* the Σ35 (513)[11-2] symmetric tilt grain boundary in bcc Ta: r2SCAN meta-GGA (remark: not checked against measurements) bulk W_sep on the GB planes 5.63 J m-2
* Mn(CO)5H(s), molecular solid, C2/c, 4 f.u. per primitive cell: PBE0-D4//rev-vdW-DF2 (remark: the same calculation in rev-vdW-DF2 missed its lab check on differences between like compounds) electronic energy change on sublimation (no vibrational terms) 61.6 kJ/mol, enthalpy of sublimation at 298 K 56.9 kJ/mol, van der Waals (D4) contribution to the static-lattice sublimation energy 65.8 kJ/mol
* α-cristobalite SiO2(101) with 4.9 single silanols per nm², band of the C-H stretch of CH bonded to two C and Hf (5 modes per cell) at the reacting site after the step O-H* + HfCp(NMe2)3 → O-Hf(C5H5)(NMe2)2* + HNMe2, 1.6 nm² cell: rev-vdW-DF2 (remark: such values missed their lab check in r2SCAN+rVV10; the product may have lower forms) ω_harm (intensity-weighted mean) 3145 1/cm
* AlNbRu2 [No. 225], monocrystalline, zero surface specularity, mean over crystallographic orientations: r2SCAN with spin–orbit coupling + a Boltzmann size-effect model (remark: not checked against measurements; its bulk resistivity comes from a calculation that missed its lab check; it has a gap in HSE06, so may be no metal) ρ_film (5 nm, 295 K) 239 μΩ·cm, ρ_film (10 nm, 295 K) 154 μΩ·cm, ρ_film (20 nm, 295 K) 105 μΩ·cm, ρ_film (50 nm, 295 K) 72.2 μΩ·cm